Formula; Symmetry; Functional; Density of states N(E) averaged over approximately EF ± 0.4 eV [states/eV per atom]
In4SiGeS2Te4; Amm2; r2SCAN; 0.386
In4NP2As; Pmm2, No. 25; OFR2; 0.041